| Formula | Functional | Density [g/cm³] | Mean distance to the nearest neighbour [Å] | Lattice constant a [Å] | Mean distance from the Pt site to its 12 nearest neighbours [Å] | measured |
|---|---|---|---|---|---|---|
| L12 Pt3Zn | DFT-PBE | 17.81 | 2.778 | 3.929 | 2.778 | a = 3.893 Å (AuCu3 I type (L1_2)) |